Computed values

formula & space group & functional & mixing enthalpy with respect to I4/mmm MnGaGe and I4/mmm MnZnGe [meV per atom] & Poisson's ratio from the Hill-averaged bulk and shear moduli & longitudinal sound velocity v_l (polycrystalline) [km/s] & polycrystalline shear wave velocity [km/s] & Debye temperature (elastic) [K] \\
\hline
Mn4Zn3GaGe4 & Amm2 & GGA-PBEsol & -3.365 & 0.281 & 5.256 & 2.899 & 396.9 \\